DFT results

HfO2 (P42/nmc); LDA (VWN) (remark: doubtful: it includes the strain energy of another functional's geometry); energy difference ΔE with respect to the Pca21 phase 22.17 meV atom⁻¹